Mg2ZnO3 (C2/m, #12), biaxially strained by -3% in the (001) plane; PBE0@PBE; calculated band gap: 5.50 eV